DFT results

Ag2 Pb1 Te4 Zn1 (I-42m), at 3 gigapascals
functional: DFT-PBEsol
density of electronic states g(E) within roughly 0.2 eV on either side of the Fermi level: 0.305 states/eV per atom

TiNbSnC (P-3m1), on the lattice of TiNbGaC
functional: DFT-HSE06
calculated VBM–CBM gap: 0.00 eV

Nb1 S1 (Cm)
functional: PBEsol+DMFT
largest paramagnetic-state d-shell local moment at long times: 0.081 μ_B
largest instantaneous d-shell magnetic moment: 1.707 μ_B
m*/m_band: 1.114

Al1 As1 Ga4 P4 (Imm2)
functional: DFT-PBEsol
frequency of the lowest Γ-point optical mode (negative values denote imaginary frequencies): 67.05 cm^-1
average high-frequency dielectric constant: 10.60
long-wavelength index of refraction (isotropic average): 3.256